F1 O35 Pb12 Tc1 Ti11 in P4mm / r2SCAN / modulus of rigidity 44 GPa / Young's modulus 111 GPa